Calculated properties

Compound & Space group & Theory & Result & experiment \\
\hline
La₂OS₂ & Pnma & DFT-r2SCAN & gap slope with pressure -39.7 meV/GPa; calculated gap slope with log volume 2.39 eV; calculated least direct gap slope with log volume 2.39 eV; hydrostatic bulk modulus 60.3 GPa & - \\
barium monoselenide & Pm-3m & r2SCAN+rVV10 & gap slope with pressure -34.2 meV/GPa; calculated gap slope with log volume 1.55 eV; calculated least direct gap slope with log volume 2.10 eV; hydrostatic bulk modulus 45.3 GPa & BaSe (rock-salt, Fm-3m): bulk modulus = 36 GPa \\
SrZrSi₂O₇ & P2₁/c & DFT-r2SCAN & gap slope with pressure 30.4 meV/GPa; calculated gap slope with log volume -3.24 eV; calculated least direct gap slope with log volume -3.18 eV; hydrostatic bulk modulus 107 GPa & - \\
Ba₄Bi₃SbO₁₂ & C2/m & DFT-r2SCAN & gap slope with pressure 11.3 meV/GPa; calculated gap slope with log volume -1.40 eV; hydrostatic bulk modulus 124 GPa & - \\
melilite-type Ca₂CoSi₂O₇ & - & r2SCAN+U & gap slope with pressure 0.2 meV/GPa; calculated gap slope with log volume -0.02 eV; calculated least direct gap slope with log volume 0.06 eV; log moment slope with log volume 0.02; hydrostatic bulk modulus 96.7 GPa & - \\
calcium yttrium bismuth oxide (CaY₂BiO₆) & R3 & DFT-r2SCAN & gap slope with pressure 2.8 meV/GPa; calculated gap slope with log volume -0.32 eV; calculated least direct gap slope with log volume -0.23 eV; log moment slope with log volume 0.28; hydrostatic bulk modulus 117 GPa & - \\
Ca3Zr3WN8 & R-3m & DFT-r2SCAN & gap slope with pressure -6.5 meV/GPa; calculated gap slope with log volume 1.08 eV; calculated least direct gap slope with log volume 1.08 eV; hydrostatic bulk modulus 166 GPa & - \\
Hf-Pt-Al-Bi compound Hf₂Pt₂AlBi & I-42d & DFT-r2SCAN & gap slope with pressure 13.6 meV/GPa; calculated gap slope with log volume -1.91 eV; calculated least direct gap slope with log volume -1.91 eV; hydrostatic bulk modulus 141 GPa & - \\
α-cristobalite gallium(III) phosphate & - & DFT-r2SCAN & gap slope with pressure 27.9 meV/GPa; calculated gap slope with log volume -0.53 eV; calculated least direct gap slope with log volume -0.53 eV; hydrostatic bulk modulus 19.2 GPa & - \\
Fe(CO₃)(O₂) & P1 & r2SCAN+U+rVV10 & gap slope with pressure 11.2 meV/GPa; calculated gap slope with log volume -0.65 eV; calculated least direct gap slope with log volume -0.97 eV; log moment slope with log volume 0.03; hydrostatic bulk modulus 58.2 GPa & - \\
Nb-Ru-Pt-Sn compound Nb₂RuPtSn₂ & I-42d & DFT-r2SCAN & gap slope with pressure 0.7 meV/GPa; calculated gap slope with log volume -0.13 eV; calculated least direct gap slope with log volume 0.15 eV; hydrostatic bulk modulus 172 GPa & - \\
alpha-quartz SiO2 & P3221 & DFT-r2SCAN & gap slope with pressure 91.3 meV/GPa; calculated gap slope with log volume -3.55 eV; calculated least direct gap slope with log volume -3.02 eV; hydrostatic bulk modulus 38.9 GPa & bulk modulus = 36 GPa (quartz, 298 K) \\
aluminum tungsten oxide (AlWO₄) & P2₁/c & r2SCAN+U & gap slope with pressure -6.1 meV/GPa; calculated gap slope with log volume 1.47 eV; calculated least direct gap slope with log volume 2.53 eV; log moment slope with log volume 0.27; hydrostatic bulk modulus 241 GPa & - \\
β-salt of tartar & - & DFT-r2SCAN & gap slope with pressure 171 meV/GPa; calculated gap slope with log volume -5.64 eV; calculated least direct gap slope with log volume -5.64 eV; hydrostatic bulk modulus 33.0 GPa & - \\
KFe2(HSeO3)(SeO3)3 & P2 & r2SCAN+U & gap slope with pressure 32.1 meV/GPa; calculated gap slope with log volume -1.38 eV; calculated least direct gap slope with log volume -1.38 eV; log moment slope with log volume -0.01; hydrostatic bulk modulus 42.9 GPa & - \\
niobium iron ruthenium antimonide (Nb₂FeRuSb₂) & Pm & DFT-r2SCAN & gap slope with pressure -2.5 meV/GPa; calculated gap slope with log volume 0.45 eV; calculated least direct gap slope with log volume 0.45 eV; hydrostatic bulk modulus 179 GPa & - \\